Calculated properties

With PET-MAD-S 1.6 (machine-learned potential), we obtain for InLiS2 (space group P3m1, #156) a lowest optical-branch frequency at the BZ center (negative for an imaginary mode) of 110.4 1/cm.